Computed values

Compound	Space group	Functional	Result
Te₂SbAsCl₂	Cm	HSE06+D3(BJ)	volume 27.6 Å³ per atom
TlInMnSnI6	R3	r2SCAN meta-GGA	energy of formation -0.77 eV per atom